Ti6CoCu (space group No. 139), (100) slab, film 10.5 angstroms in thickness | r²SCAN+rVV10 | surface energy 2.14 J/m2
rocksalt yttrium(III) nitride, Au_Y center, 1/16 substitution | optB88-vdW | substitution energy 6.90 eV
Sc6NiZn5 (space group No. 65), (010) slab, film 20.8 angstroms in thickness | r²SCAN+rVV10 | surface energy 1.63 J/m2
Fe4CoPt2Ni (space group No. 99) | MACE-MPA-0 (machine-learned potential) | volume 12.9 Å³/atom
NiCu4 (space group No. 87), (110) slab, film 7.9 angstroms in thickness | PBEsol | calculated band gap 0.00 eV [experiment: bulk Cu0.8Ni0.2 (alloy): band gap = 0 eV (metallic, no gap)]
CePdCd (space group No. 189), (10-10) slab, film 13.1 angstroms in thickness | PBEsol | largest spin moment on one atom 0.984 μB
Cd4HgS4Se (space group Cm), (010) surface, 8.3 Å film | HSE06 | surface energy 0.33 J/m2
Te (tellurium) (space group No. 221), (001) slab, film 9.5 angstroms in thickness | MVS | calculated band gap 0.00 eV [experiment: bulk Te (trigonal): band gap = 0.32 eV (low (cryogenic) temperature)]